DFT results

## dissociation step *Hf(NH$_2$)Br$_2$ → *HfBr$_2$ + *NH$_2$ on the (100) facet of HfN terminated by both Hf and N
optB88-vdW//rev-vdW-DF2 results
remark: the same calculation in rev-vdW-DF2 missed its lab check
activation barrier from the adsorbed reactant: 0.95 eV

## elementary step CHOH* + * → COH* + H* on Rh(100)
RPBE//rev-vdW-DF2 results
activation barrier from the adsorbed reactant: 0.30 eV